Compound, Space group, System, Method, E_vac − EF [eV]
ZnIr2Sc3 (110), P4/mmm, 4.5 Å film, r²SCAN+SOC, 3.65